Simulation summary

Hf2ZrTiO8 [C2/m], +0.5% biaxial strain in the (001) plane by evGW0@r2SCAN -> computed bandgap 4.77 eV
Fe4Pt4Ni [No. 139], at p = 8 GPa by HSE12 -> computed bandgap 0.00 eV
TiAg3 [P4/nmm] by WC -> computed bandgap 0.00 eV
WCrPt2 [No. 65] by PBEsol+DMFT (remark: not the ground state) -> computed bandgap 0.00 eV